At the r²SCAN level, In2 La1 Mg2 Y1 Zn4 [C222] shows a mean interatomic distance between yttrium and its 16 nearest neighbouring atoms of 3.445 Å.